- Ta₂₆.₁Al₁.₈Zr₁.₅O₇₀.₇ glass: r2SCAN+rVV10 (remark: a learned potential made the glass) Cahill–Pohl κ_min at 300 K 0.79 W/(m·K), high-temperature k_min from the Cahill model 0.85 W/(m·K), longitudinal acoustic velocity 4.15 km/s, shear-wave velocity VS 2.26 km/s
- Ga₃₈.₄Zn₂O₅₉.₆ glass: r2SCAN+rVV10 (remark: a learned potential made the glass) Cahill–Pohl κ_min at 300 K 1.1 W/(m·K), high-temperature k_min from the Cahill model 1.2 W/(m·K), longitudinal acoustic velocity 5.53 km/s, shear-wave velocity VS 2.88 km/s
- In₃₇.₆Si₂O₆₀.₄ glass: r2SCAN+rVV10 (remark: a learned potential made the glass) Cahill–Pohl κ_min at 300 K 0.89 W/(m·K), high-temperature k_min from the Cahill model 0.99 W/(m·K), longitudinal acoustic velocity 4.99 km/s, shear-wave velocity VS 2.50 km/s
- tin-germanium-tellurium glass (12 at.% Sn, 22 at.% Ge and 66 at.% Te): r2SCAN+rVV10 (remark: a learned potential made the glass; its conductivities tend to be high) Cahill–Pohl κ_min at 300 K 0.26 W/(m·K), high-temperature k_min from the Cahill model 0.26 W/(m·K), longitudinal acoustic velocity 2.36 km/s, shear-wave velocity VS 1.28 km/s